Simulation summary

| formula | symmetry | case | method | result |
|---|---|---|---|---|
| Ta₅Cr₂ | R-3m | using the Ta₅Mo₂ cell parameters | rSCAN | electronic density of states near the Fermi level (within about 0.2 eV) 1.073 states/eV per atom |
| Nb₃Sb₂ | R-3m | under 1 GPa pressure | LDA+SOC | electronic density of states near the Fermi level (within about 0.2 eV) 0.686 states/eV per atom |
| SnTe₃ | P4/nmm | input structure in space group P21/m | LDA | electronic density of states near the Fermi level (within about 0.2 eV) 0.460 states/eV per atom; total energy with respect to the P4/nmm structure 0.00 meV/atom |
| Cr₃B₄ | Immm | under 8 GPa pressure | PBEsol | electronic density of states near the Fermi level (within about 0.2 eV) 0.619 states/eV per atom |
| ZrCuAl | Imma | uniaxially strained by +3% along [010], zero transverse strain | r2SCAN | electronic density of states near the Fermi level (within about 0.2 eV) 1.100 states/eV per atom; strain energy 10.11 meV/atom; uniaxial tensile stress (negative in compression) 6.543 GPa |
| InRhCo2C | P4/mmm | - | PBEsol+SOC | electronic density of states near the Fermi level (within about 0.2 eV) 0.507 states/eV per atom |
| MoNiAg₂Al₆ | Amm2 | under 9 GPa pressure | r2SCAN | electronic density of states near the Fermi level (within about 0.2 eV) 0.275 states/eV per atom |
| Mg₂NiAl | P6₃/mmc | -0.75% [1-100] uniaxial strain | LDA | electronic density of states near the Fermi level (within about 0.2 eV) 0.336 states/eV per atom |